DFT results

Q: What does r2SCAN give for Ti segregated at the Σ3 (112)[11̄0] symmetric tilt grain boundary in fcc Cu (replacing the most tightly squeezed copper atom, one solute atom for every 0.63 nm²) (remark: this method missed its lab check)?
A: The segregation energy from substitutional solution in bulk copper (negative when the solute is bound) is 0.33 eV.